Calculated properties

Formula	Symmetry	System	Method	Remark	Result
TiN	Fm-3m	square-microfaceted, densely packed step (type A) on the (111) surface, terminated by N atoms,, unreconstructed, one layer high, from the vicinal (112) surface with terraces 6.9 Å wide, lowest-energy edge termination in PBEsol at midway chemical potentials, whose least coordinated atom is N with 3 neighbours, with 0.33 fewer N atoms per period than the crystal and its terraces would have	PBEsol	the same calculation in r2SCAN+rVV10 missed its lab check; the unreconstructed terrace may be unstable against steps	step formation energy per period (chemical potentials midway between the pure elements' limits) -825 meV; step formation energy per length (chemical potentials midway between the pure elements' limits) -277.1 meV/Å; step formation energy per period (Ti-rich, at pure Ti's chemical potential) -1473 meV; step formation energy per period (N-rich, at pure N's chemical potential) -177 meV
Ru	P63/mmc	[1-100]-oriented open step edge on the (0001) face, unreconstructed, one layer high, from the vicinal (11-26) surface with terraces 4.0 Å wide, mean of two alternating steps	r2SCAN+rVV10 on rescaled PBEsol geometries	this method missed its lab check; run without spin, though a magnetic state lies lower	step formation energy per period 1264 meV; step formation energy per length 270.2 meV/Å
Mo	Im-3m	step edge parallel to [01-1] (vicinal tilt toward (111)) between (211) terraces, unreconstructed, one layer high, from the vicinal (322) surface with terraces 9.0 Å wide	RPBE on rescaled PBEsol geometries	the same calculation in r2SCAN+rVV10 missed its lab check; depends on the convention for the terraces' area, here their perpendicular projection	step formation energy per period 311 meV; step formation energy per length 69.2 meV/Å
CoSi2	-	[11-2]-oriented open step edge on the (111) face, fluorite structure, unreconstructed, terrace ending in a whole Si-Co-Si layer, one layer high, from the vicinal (132) surface with terraces 7.5 Å wide, lowest-energy edge termination in PBEsol at midway chemical potentials, whose least coordinated atom is Si with 5 neighbours, with 1 more Si atom per period than the crystal and its terraces would have	PBEsol	the same calculation in r2SCAN+rVV10 missed its lab check	step formation energy per period (chemical potentials midway between the pure elements' limits) 1353 meV; step formation energy per length (chemical potentials midway between the pure elements' limits) 207.8 meV/Å; step formation energy per period (Co-rich, at pure Co's chemical potential) 1790 meV; step formation energy per period (Si-rich, at pure Si's chemical potential) 915 meV